First-principles data

[vdW-DF-C09] WCr4 [I4/m], (110) surface, 4.6 Å film: WF = 3.7 eV
[r2SCAN+SOC] PdAuIn2 [P-3m1, #164], (10-10) face, 10.9 Å thick film: WF = 4.0 eV
[DFT-PBEsol] Pt3TeS2Se3, P substituting for Se (site 3 of 3) in a sheet, 1 in 9 (remark: doubtful): WF = 4.9 eV
[DFT-HSE06] RhPdZnGa [F-43m, #216], (110) face, 4.2 Å thick film: WF = 4.6 eV
[rev-vdW-DF2] ZrPdIn2, (001)-oriented film, ≈10-Å-thick layer with the outermost In substituted by Tl, indices in the ordered crystal's lattice basis: WF = 4.3 eV
[r2SCAN+SOC] RhPd8 [I4/mmm, #139], (110) face, 17.4 Å thick film: WF = 5.0 eV
[DFT-r2SCAN] Sc5Bi [Cmmm, #65], (010) face, 13.9 Å thick film: WF = 3.6 eV
[DFT-r2SCAN] TaVSi [Pnma, #62], (001) face, 7.8 Å thick film: WF = 4.4 eV
[HISS] ScRuNiZn [F-43m, #216], (110) face, 4.3 Å thick film: WF = 3.3 eV
[BLYP] SrIrNiSb2 [P4/nmm, #129], (100) face, 13.6 Å thick film: WF = 3.6 eV
[DFT-r2SCAN] MgGa [Cmcm], (110) surface, 11.0 Å film: WF = 3.4 eV
[DFT-PBEsol] HfTaNb [I4mm, #107], (100) face, 8.4 Å thick film: WF = 3.5 eV
[DFT-HSE06] Sr4In2Ga [R-3m, #166], (10-11) face, 9.5 Å thick film: WF = 2.7 eV
[PBEsol+SOC] GdCd3 [P63/mmc, #194], (10-10) face, 11.4 Å thick film: WF = 3.3 eV
[DFT-PBEsol] Sc2CoSi2 [P4/mbm], (100) surface, 9.1 Å film: WF = 3.6 eV
[r2SCAN+D3(BJ)+SOC] Rh2PdZn3 [P4/mmm, #123], (101) face, 11.3 Å thick film: WF = 4.3 eV
[DFT-HSE06] Zr2NbAg, (110) film, about 7 Å thick, with Cd for the outermost Ag: WF = 4.3 eV
[DFT-r2SCAN] Pt2Sn5, (10-11)-oriented film, ≈8 Å thick, Sn → Ge substitution at the outermost Sn sites: WF = 4.4 eV
[HSE12s] SrLaGa2 [P21/m, #11], (010) face, 10.8 Å thick film: WF = 3.0 eV
[DFT-r2SCAN] Fe2AlSi [P4/mmm, #123], (110) face, 15.7 Å thick film: WF = 4.6 eV
[r2SCAN+SOC] Hf2TaSe6, neutral Hf-on-Ta antisite defect (HfTa) in a sheet, calculated in a cell of 36 atoms: WF = 5.0 eV
[HSEsol] Sc4TiIr5 [P4/mmm, #123], (110) face, 8.7 Å thick film: WF = 4.3 eV
[WC] Au4GeBi2 [P21/m, #11], (010) face, 9.2 Å thick film: WF = 4.6 eV
[r2SCAN+SOC] Pd6Ag2B [Fm-3m], (111) surface, 13.9 Å film: WF = 4.8 eV